{"formula": "Ruddlesden-Popper Sr5Ti4O13 with Ti-site Zr substitution (x = 1/2 per formula unit)", "case": "stress-free, space group C2, the ideal Ruddlesden-Popper cell's axes a ≤ b", "xc": "PBEsol on r2SCAN+rVV10 geometries", "remark": "not checked against measurements", "average BEC of Zr along a [e]": 6.53, "average Born dynamical charge of Zr along b [e]": 6.53, "mean Zr Born charge Z* parallel to the c axis [e]": 6.20, "average BEC of O along a [e]": -3.09, "average Born dynamical charge of O along b [e]": -3.09, "mean O Born charge Z* parallel to the c axis [e]": -2.95}
{"formula": "perovskite-phase BaZrO3 with Zn occupying 1 of the Zr sites and La occupying 2 of the Ba sites in 8 formula units", "case": "lowest arrangement found, stress-free, space group P1, pseudocubic axes a ≤ b ≤ c", "xc": "PBEsol on r2SCAN+rVV10 geometries", "remark": "not checked against measurements", "average BEC of Zr along a [e]": 5.82, "average Born dynamical charge of Zr along b [e]": 5.82, "mean Zr Born charge Z* parallel to the c axis [e]": 5.86, "average BEC of Zn along a [e]": 2.74, "average Born dynamical charge of Zn along b [e]": 2.66, "mean Zn Born charge Z* parallel to the c axis [e]": 2.64}